Formula & Space group & Theory & Remark & Result \\
\hline
La$_{4}$Se$_{3}$S & Pm$\bar{3}$m & r2SCAN+rVV10 & metallic, and in good metals electrons carry most of the heat & electronic thermal conductivity at 300 K from the Wiedemann–Franz law (r2SCAN) 33 W m-1 K-1; bulk-to-shear modulus ratio 2.14; P-wave velocity V$_{P}$ 4.51 km s⁻¹; speed of sound (transverse waves) 2.42 km s⁻¹; Debye-averaged speed of sound 2.70 km s⁻¹; Debye temperature 267 K; κ$_{min}$ 0.57 W m-1 K-1 \\
cubic Ra2CdMoO6 & Fm-3m & r2SCAN + SOC & - & spin splitting of the valence band 0.00 meV; valence-band spin-splitting constant 0.00 eV Å; conduction-band spin splitting 0.00 meV; spin-splitting coefficient α for conduction electrons 0.00 eV Å \\
HgBeS$_{2}$ & Pna2$_{1}$ & HSE06 & - & calculated band gap 2.58 eV \\
hübnerite (MnWO4) & - & HSE06 & - & calculated band gap 3.36 eV \\
CsKNa$_{2}$Se$_{2}$ & P4mm & r2SCAN + SOC & - & spin splitting of the valence band 0.00 meV; conduction-band spin splitting 0.00 meV \\
KTl3Br6 & P21/c & r2SCAN + SOC & - & E$_{g}$ (r2SCAN+SOC) 1.70 eV \\
YTiRuSi$_{2}$ & I$\bar{4}$m2 & r2SCAN & - & E$_{form}$ -0.89 eV per atom \\
LiFe(AsO$_{4}$)(OH) & P$\bar{1}$ & HSE06 & - & size of the largest magnetic moment inside any iron atomic sphere 4.10 μ_B \\